Simulation summary

compound & symmetry & system & theory & remark & ¹⁷⁷Hf isotropic hyperfine parameter a_iso [MHz] & ¹⁷⁷Hf dipolar HFC A_dip (A∥ = A_iso + 2A_dip) [MHz] \\
\hline
monoclinic hafnium oxide & P2₁/c & Ni interstitial defect, charge -1, spin 1/2, about C1 symmetry, nucleus: Hf with 7 O at 2.06 to 2.32 Å and 1 Ni at 2.56 Å, 2.56 Å from the atom with the most spin & r2SCAN on HSE06 geometries & hardly checked against measurements for such a metal; this charge is never the stable one; the orbital term is left out, and may be large; the isotropic part lacks core polarization & 24.8 & 4.36 \\